{"formula": "(001)Si/SiO₂ structure at 1.5% equibiaxial compressive strain", "case": "Si atom (bonded to 4 Si at 2.31 to 2.34 Å; 4.4 Å from the defect's centre; 7.7 Å into the Si from the interface) at interstitial H (charge -1; 9.0 Å into the Si from the interface) in a stack", "xc": "HSE06 ΔSCF", "remark": "atoms' shifts narrowly missed their lab check; one small model of the interface; the frozen core made Si's shifts 12% too large in test molecules", "Si 2p binding energy minus its mean over interior atoms of the silicon without the defect [eV]": -0.37}